First-principles data

According to HSE06-D3(BJ)//r²SCAN+rVV10, the reaction OH* + EtOH → OEt* + H2O (EtOH = ethanol) on OH-terminated a-WO$_3$ (4.1 OH/nm²) as a model for tungsten native oxide (in-plane cell area 1.46 nm²) (remark: r2SCAN+rVV10 missed its lab check on barriers; one patch of a glass that a learned potential made) has an activation barrier (from the adsorbed state) of 1.40 eV and a transition-state energy (relative to the separated reactants) of 0.53 eV.

According to r²SCAN+rVV10, the reaction Si-O + H2O → Si-OH + H-O of one molecule with one Si-O bond in amorphous phase of HfSiO$_4$ (attack at the Si of one SiO4 unit, 1.68 Å bond picked for low final-state energy, leaving O shared by 2 Si with a bridging angle of 130°) (remark: barely checked against measurements; a learned potential made the glass; other bonds change too; probably about 0.2 eV too low, to judge by coupled cluster on molecules; the search is unsure in glasses with a metal; includes the molecule's move from another atom, where it may react more easily) has an activation barrier (from the molecule's lowest state beside the bond) of 3.15 eV.

At the HSE06-D3(BJ)//r²SCAN+rVV10 with a CCSD(T) cluster correction level, the reaction Br* + H* → HBr(g) (recombinative desorption) at two neighbouring rebonded atoms at a step's foot (Si-Br and Si-H) on stepped Si(001)-(2×1) with rebonded SB steps, Cl-terminated except at the reaction site (in-plane supercell area 4.73 nm²) (remark: r2SCAN+rVV10 missed its lab check on barriers; the saddle may be that of another motion) shows an activation barrier of 2.98 eV and a reverse barrier (from the adsorbed products) of 0.06 eV.

At the r²SCAN+rVV10 level, the reaction SiCl2(g) + H* → SiHCl2* (insertion in a surface bond) at a surface Si atom on H-covered Si(001)-2×1, with one Ge atom just under the site (2.36 nm² cell) (remark: not checked against measurements) shows an activation barrier (from the adsorbed state) of 0.56 eV, a transition-state energy (relative to the separated reactants) of -0.07 eV, a reverse barrier of 1.94 eV and an overall barrier (largest rise from any state to a later one) of 0.56 eV.

At the HSE06-D3(BJ)//r²SCAN+rVV10 with a CCSD(T) cluster correction level, the etch step (*O)2SiF2 + CH3F(g) → (*O)SiF3 + *OCH3 (CH3F breaking the Si-O back bond; once the site has reacted with 1 HF) on OH-functionalized amorphous SiO$_2$ at 4.1 OH/nm² (fourfold-coordinated Si, initially 1.57/1.58 Å from its F neighbors and 1.60/1.61 Å from its O neighbors, 1.61 Å bond dissociates, 1.45 nm² simulation cell) (remark: r2SCAN+rVV10 missed its lab check on barriers; one patch of a glass that a learned potential made; one site of one small amorphous model; the surface is metastable, as it has a lower form) shows an activation barrier (from the adsorbed state) of 2.61 eV, a transition-state energy (relative to the separated reactants) of 2.25 eV, a reverse barrier of 2.70 eV and an overall barrier (largest rise from any state to a later one) of 2.61 eV.

At the r²SCAN+rVV10 level, the reaction O-H* + SiH3(NiPr2) → O-SiH3* + HNiPr2 (first ligand exchange) on hydroxylated α-Al$_2$O$_3$(0001) with 15.3 bridging OH/nm² (in-plane supercell area 1.37 nm²) (remark: this method missed its lab check on barriers) shows an activation barrier (from the adsorbed state) of 0.98 eV, a transition-state energy (relative to the separated reactants) of 0.32 eV, a reverse barrier (from the adsorbed products) of 1.54 eV and an overall barrier (largest rise from any state to a later one, desorption included) of 0.98 eV.

At the r²SCAN+rVV10 level, the reaction BH3(g) → BH2* + H* (dissociative adsorption; BH2 goes to the C atom and H to the Si atom) at an atom of a step's edge and a top atom bonded to it (bare Si and bare C) on otherwise H-covered 4H-SiC(000-1) with bilayer steps (2.62 nm² cell) (remark: this method missed its lab check on barriers) shows an activation barrier (from the adsorbed state) of 0.07 eV, a transition-state energy (relative to the separated reactants) of -2.02 eV and a reverse barrier of 1.33 eV.

At the HSE06-D3(BJ)//r²SCAN+rVV10 level, the reaction N-H* + Ta(NMe2)5 → N-Ta(NMe2)4* + HNMe2 (first ligand exchange) on β-Si$_3$N$_4$(0001) with 6.0 surface NH$_2$ and 6.0 surface NH species per square nanometre (in-plane supercell area 1.50 nm²) (remark: r2SCAN+rVV10 missed its lab check on barriers) shows an activation barrier (from the adsorbed state) of 1.61 eV, a transition-state energy (relative to the separated reactants) of 0.81 eV and a reverse barrier (from the adsorbed products) of 0.51 eV.

At the rev-vdW-DF2//r²SCAN+rVV10 level, the reaction Mo(PhEt)2 → Mo(PhEt)* + PhEt* (Mo(PhEt)2 = bis(ethylbenzene)molybdenum) on TiN(100) (clean surface) (in-plane cell area 1.16 nm²) (remark: r2SCAN+rVV10 missed its lab check on barriers; from a constrained structure, not a true saddle) shows an activation barrier (from the adsorbed state) of 1.22 eV.

At the optB88-vdW//r²SCAN+rVV10 level, the reaction O-H* + RuCpEt(CO)2 → O-Ru(C5H5)(CO)2* + C2H6 (RuCpEt(CO)2 = dicarbonyl(cyclopentadienyl)(ethyl)ruthenium) on a-Ta$_2$O$_5$ with an OH site density of 4.7 sites/nm² (in-plane cell area 1.27 nm²) (remark: r2SCAN+rVV10 missed its lab check on barriers; one patch of a glass that a learned potential made; the slab has a lower form) shows an activation barrier (from the adsorbed state) of 1.11 eV and a transition-state energy (relative to the separated reactants) of -0.19 eV.

At the r²SCAN+rVV10 level, the reaction SiHCl3(g) → SiHCl2* + Cl* (dissociative adsorption) at the two atoms of one dimer (bare Si and bare Si) on strained Si$_{0.25}$Ge$_{0.75}$(001)-(2×1):H, lattice-matched in plane to Si (−3.0%), with the reaction site excluded from the H coverage (in-plane supercell area 2.36 nm²) (remark: this method missed its lab check on barriers; a barrierless path may exist; one random arrangement of the alloy) shows an activation barrier (from the adsorbed state) of 0.23 eV, a transition-state energy (relative to the separated reactants) of -0.17 eV, a reverse barrier of 2.25 eV and an overall barrier (largest rise from any state to a later one) of 0.23 eV.

According to r²SCAN+rVV10, the etch step *MoF4 + *F → MoF5(g) (the Mo is an adatom, and takes F from the terrace) on Mo(110) with 3.6 F per nm² on its terrace (1.12 nm² cell) (remark: not checked against measurements; a higher saddle may lie on the way) has an activation barrier of 0.95 eV and a reverse barrier (from the adsorbed products) of 0.16 eV.